First-principles data

In3Pd4Co [P2/m], (001) biaxial strain, ε = -0.8%
functional: PET-OMat-S (machine-learned potential)
V/N: 16.7 Å³/atom